Simulation summary

With DFT-r2SCAN, we obtain for cubic perovskite lanthanum aluminium oxide an E_above_hull of 0.0 meV/atom, a cohesive energy per atom of 6.82 eV/atom and a crystallographic density D_x of 6.54 g/cm^3. In the lab, LaAlO3 (rhombohedral perovskite, R-3c) shows a density of 6.51 g/cm³.
With DFT-HSE06, we obtain for diffusion of the F_O-V_O complex in monoclinic zirconium(IV) oxide (triply positive) (remark: The guest and the vacancy have formal charges of one sign, so they may repel, and be kept together only by the definition) a 2D migration barrier in the (1 0 0) plane of 1.33 eV and a highest transition state energy for dopant hopping of 0.76 eV.
Calculations on a random alloy of ZnAl0.25Ga1.75O4 (Fd-3m) with DFT-r2SCAN yield a mean nearest-neighbor Al–O bond distance of 1.93 Å and a mean nearest-neighbor Ga–O bond distance of 1.99 Å.
With r2SCAN+rVV10, we obtain for the (100) facet of Br2 Hg3 Te2 (I213) (half a plane of Br termination above half a plane of Hg, half a plane of Br and Hg) a Δz of surface Br (positive away from the slab center) of 0.50 Å.
Calculations on a Nb substitutional on Th (Nb_Th) in Cu1 Se3 Th1 Tl1 (Cmcm) (at the defect's most favorable μ limit) with r2SCAN+rVV10 with HSE06 band edges yield a defect formation energy at mid-gap of 1.02 eV.
With DFT-HSE06, we obtain for a Zn substitutional on Al (Zn_Al) in alpha-aluminum(III) oxide an E(+1/0) - E_VBM of 0.56 eV, a donor ionization energy (+1/0) of 7.55 eV, an acceptor ionization energy (0/-1) of 1.02 eV and an E_CBM - E(0/-1) of 7.09 eV.
With DFT-HSE06, we obtain for Ge on Al's site next to a vacancy of Al in wurtzite AlN (P63mc) (remark: shallow levels aren't counted) a highest stable charge state q_max of 2 e and a lowest stable q of -2 e.
Calculations on the (101) facet of Ga1 V1 (P4/mmm) (Ga1 V1 termination above Ga1 V1) with DFT-r2SCAN yield an average surface stress (f_xx + f_yy)/2 (positive in tension) of 2.5 N/m.
With r2SCAN with HSE06 band edges, we obtain for antisite Sr on the Dy sublattice (Sr_Dy) in Dy1 Nb1 O6 Sr2 (P21/c) a non-4f unpaired-electron count for net charge +1 of 0.00, a non-4f unpaired-electron count for net charge 0 of 1 and a non-4f unpaired-electron count for net charge -1 of 0.00.
With DD-RSH-CAM, we obtain for Se vacancy in Ag2Al2Te3Se (C2) an E(+2/0) - E_VBM of 0.54 eV, an E_CBM - E(+2/0) of 1.93 eV, an acceptor ionization energy (0/-1) of 1.64 eV, an E_CBM - E(0/-1) of 0.84 eV, an E(-1/-2) - E_VBM of 2.08 eV and an E_CBM - E(-1/-2) of 0.40 eV.
With DFT-r2SCAN, we obtain for the (100) surface of Sr2ZnMoO6 (I4/m) (ending in O over O) a Δz of surface O (positive away from the slab center) of -0.19 Å.
Calculations on the (100) surface of LaCoIn5 (P4/mmm) (ending in LaCoIn2 over 3 In) with DFT-r2SCAN yield an E_vac − E_F of 3.58 eV.
Calculations on the (10-11) surface of Zr5Al3C (P63/mcm) (ending in ZrAl over ZrAl and ZrAl) with DFT-r2SCAN yield an E_vac − E_F of 3.67 eV.
Calculations on the (100) facet of E-Mg3Cr2Al18 (4 Al termination above Al and, on the other side, 2 Al termination above MgAl4) with DFT-r2SCAN yield an average surface formation energy of 1.14 J/m^2 and a mean direction-averaged surface stress (tensile positive) of 2.1 N/m.
With r2SCAN+rVV10, we obtain for the (10-11) facet of Ce1 K1 S2 (R-3m) (half a plane of K termination above S, from the bulk band edges) an electron affinity (EA) of 2.04 eV.
With DFT-r2SCAN, we obtain for the (110) facet of defect-spinel dialuminum trisulfide (half a plane of Al3S6 termination above Al) a Δz of surface Al (positive away from the slab center) of -0.33 Å.
With DFT-HSE06, we obtain for a Pt substitutional on Sn (Pt_Sn) in cassiterite (tin(IV) oxide) a ZPL energy for electron capture by the +1 charge state of 2.07 eV, a relaxation energy for electron capture in charge state +1 of 0.71 eV, a mean phonon energy ħω for electron capture at q = +1 of 83 meV, a lower bound on the Huang–Rhys factor S for electron capture in charge state +1 of 8.6, a classical electron capture barrier for charge state +1 of 0.65 eV and an emission maximum assuming radiative electron capture by a center of charge +1 of 1.36 eV.
With r2SCAN with HSE06 band edges, we obtain for a Zn-site vacancy (V_Zn) in As4 Be1 Ge2 Zn1 (I-42m) an acceptor ionization energy (0/-1) of 0.11 eV, an E_CBM - E(0/-1) of 0.36 eV, an E(-1/-2) - E_VBM of 0.40 eV and an E_CBM - E(-1/-2) of 0.06 eV.
Calculations on a Mo-site vacancy (V_Mo) in Mo1 Nb2 O8 (P1) with r2SCAN with HSE06 band edges yield an E(+2/+1) - E_VBM of 0.38 eV, an E_CBM - E(+2/+1) of 2.91 eV, an E(-1/-2) - E_VBM of 1.74 eV, an E_CBM - E(-1/-2) of 1.56 eV, an E(-2/-6) - E_VBM of 2.60 eV and an E_CBM - E(-2/-6) of 0.69 eV.
Calculations on the (10-12) facet of La1 Mg2 P3 Zn1 (P63/mmc) (half a plane of P termination above Mg, from the bulk band edges) with DFT-HSE06 yield an electron affinity (EA) of 3.88 eV.
Calculations on the (101) surface of Ge3Si (P-4m2) (ending in GeSi over 2 Ge, from the bulk band edges) with DFT-HSE06 yield an ionisation energy of 5.07 eV.
Calculations on a self-trapped hole polaron in yttrium metaborate (Ibam) with DFT-r2SCAN yield a trapping energy E_trap of 0.52 eV, an energy level above the valence band maximum of 1.69 eV and a lattice distortion energy of 1.17 eV.
Calculations on an O substitutional on P (O_P) in germanium diphosphide (Pbam) (4h site at (0.05, 0.9, 0.5), under the most favorable growth conditions for the defect) with r2SCAN+rVV10 with HSE06 band edges (remark: further charges may be stable) yield an energy of formation for net charge +1 with the electron chemical potential at the VBM of 1.13 eV, an energy of formation for net charge 0 with the electron chemical potential at the VBM of 2.04 eV and an energy of formation for net charge -1 with the electron chemical potential at the VBM of 2.92 eV.
With r2SCAN with HSE06 band edges, we obtain for a F-site vacancy (V_F) in Ca1 Cu1 F1 S1 (P4/nmm) an E(+1/0) - E_VBM of 2.10 eV and a donor ionization energy (+1/0) of 0.79 eV.
Calculations on an I substitutional on Se (I_Se) in Ge2 Se5 Sr2 (P21/c) (Wyck. 4e, frac. coords [0.32, 0.51, 0.29]) with r2SCAN+rVV10 with HSE06 band edges (remark: further charges may be stable) yield an E(+1/-1) - E_VBM of 1.98 eV and an E_CBM - E(+1/-1) of 0.16 eV.
Calculations on the (210) facet of As4 Ba4 Ti1 (P-43n) (As (out of Ba5As2) termination above Ba, As, Ba2As (out of Ba5As), Ti, 4 Ba (out of Ba5As) and As, from the bulk band edges) with r2SCAN+rVV10 yield an ionisation energy of 3.46 eV.
With r2SCAN with HSE06 band edges, we obtain for antisite Mg on the Al sublattice (Mg_Al) in Al14 Mg3 O24 (Cm) (at (0.0, 0.25, 0.38) on the 4b Wyckoff position) (remark: further charges may be stable) a full width at half maximum of the emission band at room temperature for electron capture at charge 0 of 0.80 eV.
With r2SCAN with HSE06 band edges, we obtain for a Ta substitutional on Ga (Ta_Ga) in monoclinic gallium sesquioxide (4i site at (0.34, 0, 0.19)) (remark: further charges may be stable) an emission linewidth at room temperature for hole capture by the +1 charge state of 0.67 eV.
With DFT-r2SCAN, we obtain for a dilute Ga solute in ε-Ag3Sn (Pmmn) (remark: it replaces Sn; with a chemical potential of 0.0 eV for the replaced atom) a solution energy E_sol (elemental solute reference) of 0.05 eV.
With DFT-r2SCAN, we obtain for the (10-10) facet of Cs1 O12 Se2 V3 (P63) (2 O termination above O) a Δz of surface O (positive away from the slab center) of 0.11 Å.
With DFT-HSE06, we obtain for the vacancy-S pair (V_As–S_As) in gallium monoarsenide (remark: S_As–v_As can rearrange into a lower defect; shallow levels aren't counted) a highest stable charge state q_max of 2 e.
With r2SCAN+rVV10, we obtain for a self-trapped hole in P2N6H10S (P21/c) a trapping energy E_trap of 0.57 eV, an energy level above the valence band maximum of 1.59 eV and a lattice distortion energy of 0.93 eV.